First-principles data

rhombohedral MgAl10O16 [#160], (11-20)-oriented surface, terminated by a half layer of Al4O8, with MgAl6O8 beneath, from the bulk band edges; DFT (r2SCAN); ionization potential 6.96 eV
triclinic Cu5Sc5O13 [#1], (211)-oriented surface, O-terminated, with 3 O beneath, from the bulk band edges; hybrid DFT (HSE06); ionization potential 5.33 eV
triclinic Nd2Mn3Sb4S12 [#2], (-131)-oriented surface, S-terminated, with NdSb beneath, from the bulk band edges; DFT (r2SCAN) (remark: 4f levels left out); ionization potential 4.68 eV
monoclinic Ni3Se4O10Cl2 [#12], (11-1)-oriented surface, Cl-terminated, with Ni beneath, from the bulk band edges; hybrid DFT (HSE06); ionization potential 7.45 eV
alpha-FeP4 [P21/c], (010) surface, ending in 2 P over Fe, 2 P, 2 P, Fe, 2 P, 2 P and Fe, from the bulk band edges; DFT (r2SCAN); ionization potential 5.28 eV
hexagonal WMo3Se8 [#187], (0001)-oriented surface, Se-terminated, with Mo, Se, Se, Mo, Se, Se and Mo beneath, from the bulk band edges; r2SCAN+rVV10; ionization potential 5.15 eV
AgAlTeS [Cc], (110) surface, ending in Ag over Te, from the bulk band edges; r2SCAN+rVV10; ionization potential 5.55 eV
Ti3Sn7O20 [Cmmm], (100) surface, ending in 5 O over Ti3Sn7O10, from the bulk band edges; DFT (r2SCAN); ionization potential 7.98 eV
alpha-potassium yttrium tungstate, (001)-oriented surface, O-terminated, with O and O beneath, from the bulk band edges; hybrid DFT (HSE06); ionization potential 8.59 eV
monoclinic Cu2ZnGeTeS3 [#8], (010)-oriented surface, Cu-terminated, with S beneath, from the bulk band edges; hybrid DFT (HSE06); ionization potential 5.95 eV
monoclinic Ba2RuO2Se2 [#12], (20-1)-oriented surface, Ba-terminated, with O beneath, from the bulk band edges; hybrid DFT (HSE06); ionization potential 3.55 eV
triclinic C18H10Cl8CuF4N2S2 [#2], (10-1)-oriented surface, H-terminated, with Cl beneath, from the bulk band edges; hybrid DFT (HSE06); ionization potential 6.49 eV
BaFe2(P2O7)F2 [Pmmn], (010) surface, ending in half a plane of Fe over O, from the bulk band edges; hybrid DFT (HSE06); ionization potential 5.53 eV
CuAu-ordered copper indium sulfide [#115], (001)-oriented surface, terminated by a half layer of Cu, with S beneath, from the bulk band edges; DFT (r2SCAN); ionization potential 4.94 eV [observed: CuInS2 (I-42d): ionisation energy = 5.05 eV]
Cu2InAlSeS3 [P1], (010) surface, ending in Se over In, from the bulk band edges; hybrid DFT (HSE06); ionization potential 5.86 eV
monoclinic Sr2Hf3O8 [#12], (31-1)-oriented surface, terminated by 2 O, with Hf beneath, from the bulk band edges; hybrid DFT (HSE06); ionization potential 7.30 eV